DFT results

- Sr2TaNbF14 (Pm), +1.5% equibiaxial strain in (001), other strain components zero: DFT-LDA calculated smallest direct gap 4.858 eV
- RbTlS (P3m1): GGA-PBEsol formation energy -0.7 eV/atom